Computed values

formula, system, theory, remark, "core-level C 1s binding-energy shift (relative to C bonded to H, C and N in gaseous imidazole, 1.37 and 1.37 Å from its heavy neighbours) [eV]", "initial-state part of the C 1s shift (relative to C bonded to H, C and N in gaseous imidazole, 1.37 and 1.37 Å from its heavy neighbours) [eV]", "final-state (screening) part of the C 1s shift (relative to C bonded to H, C and N in gaseous imidazole, 1.37 and 1.37 Å from its heavy neighbours) [eV]"
amorphous SiO2 surface at a coverage of 4.1 Si-CH3 groups per nm², "C atom (in a molecule with no bond to the surface; bonded to H, C and N; 1.4 Å below the adsorbate-free surface's top heavy atom) of intact adsorbed imidazole, at a coverage of 0.69/nm²", r2SCAN ΔSCF on r2SCAN+rVV10 geometries, "not checked against measurements; one small patch, and a learned potential made the glass", -1.41, -0.45, -0.96